Calculated properties

Q: What does r²SCAN on r²SCAN+rVV10 geometries give for a surface O atom (bonded to Hf, and to Zr of the adsorbate; 0.3 Å above the adsorbate-free surface's top heavy atom) beside the adsorbed product of the step O-H* + O-Zr(NMe2)3* → (O)2Zr(NMe2)2* + HNMe2 (earlier: Zr(NMe2)4 binds at O-H and loses NMe2 as HNMe2) on hydroxylated m-HfO2(-111) with terminal and bridging OH coverages of 2.3 and 2.3 nm⁻² (surface coverage 0.76 nm⁻²) (remark: the product may have lower forms)?
A: The Bader charge on O in the ground state is -1.22 e and the Bader charge of O with the core hole (hole charge included) is -0.74 e.

Task: estimate the r²SCAN on r²SCAN+rVV10 geometries result for an O atom (in OH; bonded to H, and to Si of the surface; accepting an H bond from O) of reacted O3 (split into OH (with H from the slab, on Si) and HO2 (with H from the slab, on Si)) on α-cristobalite SiO2(101) with 4.9 Si-H per nm² (coverage 0.61 per nm²) (remark: other products may be lower).
Answer: Bader charge on O in the ground state -1.47 e, Bader charge of O with the core hole (hole charge included) -0.84 e and extra electrons in the adsorbate's Bader volumes with the core hole relative to the ground state (overestimate of charge transfer) 0.18

Q: What does r²SCAN on r²SCAN+rVV10 geometries give for a surface O atom (bonded to 3 Al, and to Si of the adsorbate; 0.2 Å below the adsorbate-free surface's top heavy atom) beside the adsorbed product of the step SiCl3* → SiCl2* + Cl* (earlier: Si2Cl6 dissociates at its bond to SiCl3; SiCl3 = trichlorosilyl) on clean (0001)-oriented α-Al2O3 surface (surface coverage 0.73 nm⁻²) (remark: the product may have lower forms)?
A: The Bader charge on O in the ground state is -1.68 e and the Bader charge of O with the core hole (hole charge included) is -0.99 e.